Calculated properties

hydroxylated α-cristobalite SiO₂(101) (single silanols, 4.9 OH/nm²), reaction O-H* + B(OiPr)3 → O-B(OiPr)2* + iPrOH (first ligand exchange), slab area 1.63 nm² per cell / r2SCAN+rVV10 / length of the newly formed B–O bond in the product: 1.36 angstrom